Computed values

We ran PBEsol on r2SCAN+rVV10 geometries on an unsupported (-101) nanosheet comprising 8 cationic layers of m-ZrO2 (P21/c) (with 1 adsorbed H2O per face in a 35 Å² surface unit cell) (remark: not checked against measurements) and found that its ΔE vs. bulk m-phase (P21/c) and free H2O at 0 K is 176.9 meV per cation.